formula, symmetry, theory, "E_mix (ref. Na2HgSnSe4 and Na2CdSnSe4, both I-42m) [meV atom⁻¹]"
Na4CdHgSn2Se8, P-42m, hybrid DFT (HSE06), 0.083